First-principles data

GaN(10-10) with all outermost Ga and N atoms singly capped by F and H respectively, etch step *NH + HF(g) → F (on 1 Ga) + *NH-H (HF splitting its H-F bond), 0.99 nm² surface cell; r²SCAN+rVV10; N-H distance at the transition state (a bond that the reaction forms) 1.24 Å; F-H distance at the transition state (a bond that the reaction breaks) 1.16 Å; lower bound on the transition state's imaginary frequency 479 cm-1